{"formula": "Rh4Au2Ni5", "sg": "P-1", "xc": "DFT-LDA", "net spin moment [μB per atom]": 0.23}